Simulation summary

dried amorphous SiO2 surface with strained, exposed Si and a free OH density of 1.4 nm⁻², C atom (in C4H12NSi; bonded to 2 H, N and C; one of 2 alike) of reacted SiH2(NEt2)2 (split into C4H12NSi (on O) and C4H10N (on Si)), at a coverage of 0.69/nm²
functional: r2SCAN+rVV10
remark: one small patch, and a learned potential made the glass; the surface is metastable, as it has a lower form; other products may be lower
shortest bond length C-H: 1.09 Å
longest bond length C-H: 1.10 Å
bond length C-N: 1.47 Å
bond length C-C: 1.52 Å
height above the adsorbate-free surface's top heavy atom: 1.0 Å

bare Ru(0001), C atom (in C6H18HfN3; bonded to 3 H and N; C-N 1.44 Å) of the adsorbed product of the step Hf(NMe2)4 → Hf(NMe2)3* + NMe2*, coverage 0.99 per nm²
functional: r2SCAN+rVV10
remark: the product may have lower forms
shortest bond length C-H: 1.09 Å
longest bond length C-H: 1.10 Å
height above the adsorbate-free surface's top heavy atom: 4.0 Å

Mo(110), with half a layer of O in threefold hollows (2×1), C atom (in C2H5; bonded to 3 H and C) of reacted AlEt3 (split into C4H10Al (on O) and C2H5 (on Mo)), coverage 0.89 per nm²
functional: r2SCAN+rVV10
remark: other products may be lower
shortest bond length C-H: 1.09 Å
longest bond length C-H: 1.10 Å
bond length C-C: 1.52 Å
height above the adsorbate-free surface's top heavy atom: 1.7 Å

amorphous HfO2 with 6.7 OH per nm², C atom (bonded to 3 H and C; one of 3 alike) of intact adsorbed AlEt3, coverage 0.84 per nm²
functional: r2SCAN+rVV10
remark: one small patch, and a learned potential made the glass
shortest bond length C-H: 1.09 Å
longest bond length C-H: 1.10 Å
bond length C-C: 1.54 Å
height above the adsorbate-free surface's top heavy atom: 0.9 Å

adsorbate-free Ir (111) facet, C atom (bonded to 3 H and N; one of 6 alike) of intact adsorbed HfCp(NMe2)3, at a coverage of 0.98/nm²
functional: r2SCAN+rVV10
shortest bond length C-H: 1.09 Å
longest bond length C-H: 1.11 Å
bond length C-N: 1.47 Å
height above the adsorbate-free surface's top heavy atom: 2.8 Å

hydroxylated α-Al2O3(0001), with 15.3 bridging OH per nm², C atom (in C10H24MoN3; bonded to 3 H and N; one of 2 alike) of the adsorbed product of the step O-H* + Mo(NtBu)2(NMe2)2 → O-Mo(NtBu)2(NMe2)* + HNMe2, coverage 0.73 per nm²
functional: r2SCAN+rVV10
remark: the product may have lower forms
shortest bond length C-H: 1.09 Å
longest bond length C-H: 1.10 Å
bond length C-N: 1.45 Å
height above the adsorbate-free surface's top heavy atom: 3.1 Å